{"compound": "Mg₆CrMnO₈", "space_group": "P4/mmm, tetragonal", "system": "V_Mg (q = 0) (site 1 of 3), 32-atom cell", "method": "HSE12s", "total spin moment m_s of the cell [Bohr magnetons]": 16, "maximum site-projected spin moment [Bohr magnetons]": 4.406}
{"compound": "Sr₂H₃B₅O₁₁", "space_group": "C2, monoclinic", "system": "F_O (site 6 of 6), 1 in 22", "method": "TM", "remark": "doubtful", "total spin moment m_s of the cell [Bohr magnetons]": 0.003, "maximum site-projected spin moment [Bohr magnetons]": 0.000}
{"compound": "Ag₂CuAsO₄", "space_group": "P1, triclinic", "system": "H_O (site 3 of 4), 1 in 16", "method": "r2SCAN+rVV10", "total spin moment m_s of the cell [Bohr magnetons]": 1, "maximum site-projected spin moment [Bohr magnetons]": 0.612}
{"compound": "ordered Sb₂Se₁.₅Te₁.₅", "system": "Pb_Sb (site 2 of 4) in a sheet, 1 in 8", "method": "TPSS", "remark": "doubtful: the moment doesn't fit the electron count, so bands are partly filled on this k-mesh", "total spin moment m_s of the cell [Bohr magnetons]": 0.725, "maximum site-projected spin moment [Bohr magnetons]": 0.059}
{"compound": "TlSnCl3", "space_group": "P-1", "system": "Ga substituting for Sn, 1 in 6", "method": "r2SCAN+rVV10", "total spin moment m_s of the cell [Bohr magnetons]": 0.999, "maximum site-projected spin moment [Bohr magnetons]": 0.386}
{"compound": "ZrNb3O6", "space_group": "R-3", "system": "Hf substituting for Nb, 1 in 12", "method": "r2SCAN+D3(BJ)-ATM", "total spin moment m_s of the cell [Bohr magnetons]": 1, "maximum site-projected spin moment [Bohr magnetons]": 0.123}
{"compound": "LiTaO₃", "space_group": "Cmcm, orthorhombic", "system": "Br_O (next to 2 Li and 1 Ta), 1 in 18", "method": "PBEsol", "total spin moment m_s of the cell [Bohr magnetons]": 1, "maximum site-projected spin moment [Bohr magnetons]": 0.302}
{"compound": "Rb₂PdSSe", "space_group": "Cmc2₁, orthorhombic", "system": "V_Rb (q = 0) (9-fold site), 30-atom cell", "method": "SCAN+rVV10", "remark": "doubtful", "total spin moment m_s of the cell [Bohr magnetons]": 1.004}